Crystal  Symmetry  Case  Method  Remark  Minimum nearest-neighbour distance [Å]
monoclinic gallium(III) oxide  -  -  GGA-PBE  -  1.859
AuCu3Sn4  C2/m  -  GGA-PBE  -  2.541
PtAs2  C2/m  -  GGA-PBEsol  -  2.487
SrHfRu4Si4  C2/m  -  GGA-PBEsol  -  2.303
monoclinic Na2CoSnO4  C2/m  -  GGA-PBE  -  2.092
tetragonal potassium aluminum tetrafluoride (KAlF4)  I-4m2  (100) facet, 7.3 Å thick  GGA-PBE  doubtful  1.690
monoclinic silicon dioxide (SiO2)  Cc  -  DFT-LDA  -  1.603
orthorhombic Cd2HgSSe2  Imm2  (100) facet, 6.4 Å thick  GGA-PBEsol  doubtful  2.484